Computed values

PbS (Immm, #71)
functional: r²SCAN
calculated band gap: 1.08 eV
expt.: PbS (NaCl type, Fm-3m): band gap = 0.42 eV

MgIn2Te4 (I-42m, #121)
functional: an optimally tuned hybrid (PBE-based, with a spin-orbit correction)
calculated excess of the least direct gap over the band gap, by the optimally tuned hybrid: 0.00 eV